First-principles data

crystal	case	theory	remark	oxygen K-edge photoabsorption cross section at peak 1 of 5 [Mb]	oxygen K-edge photoabsorption cross section at peak 2 of 5 [Mb]	O K-edge absorption cross section at the 3rd of 5 peaks [Mb]	σ_peak (O K-edge, peak 4 of 5) [Mb]	σ_peak (O K-edge, peak 5 of 5) [Mb]
InGaZnO4 quenched into the amorphous state at 3 K ps⁻¹	O atom (neighbours Zn at 1.99 Å (which has 4 O), In at 2.04 Å (4 O), In at 2.10 Å (5 O); 2.31 Å from the defect) at an O vacancy (charge +2; the missing O was bonded to 2 In, 1 Ga and 1 Zn; nearest metals In at 2.3 Å, Zn at 2.4 Å, In at 2.4 Å, Ga at 2.7 Å and Zn at 3.2 Å), broadened by 1 eV, energy scale aligned to the experimental peak of ZnO	r²SCAN with a full core hole	not checked against measurements; a learned potential made the glass	0.31	1.00	0.77	0.42	0.38